MgNb2S4 (No. 58), at 600 K by r2SCAN meta-GGA -> lattice thermal conductivity within one 100 nm grain (a) 5.9 W/(m K), lattice thermal conductivity within one 100 nm grain (b) 1.7 W/(m K), lattice thermal conductivity within one 100 nm grain (c) 7.4 W/(m K)
InAsS (P21/m), at 300 K by r²SCAN+rVV10 -> lattice thermal conductivity within one 100 nm grain (a) 1.4 W/(m K), lattice thermal conductivity within one 100 nm grain (b) 1.9 W/(m K), lattice thermal conductivity within one 100 nm grain (c) 0.81 W/(m K)